Computed values

- 4H-SiC, silicon-site vacancy next to fluorine in an interstitial position, polytype: 4H, charge: -1, electron spin: 1, site: hexagonal Si, symmetry: ~Cs: PBEsol on HSE06 geometries (remark: such values missed their lab check; not corrected for spin contamination; values under 150 MHz may be the supercell's) spin-spin contribution to the zero-field splitting D 1677 MHz, magnitude of the transverse zero-field splitting from dipolar spin-spin coupling alone 56 MHz
- C (Fd-3m, no. 227), chlorine on a lattice site, charge +1, spin 1, about C2v symmetry: DD-PBE0 on HSE06 geometries (remark: such values missed their lab check; not corrected for spin contamination) spin-spin contribution to the zero-field splitting D 3655 MHz, magnitude of the transverse zero-field splitting from dipolar spin-spin coupling alone 973 MHz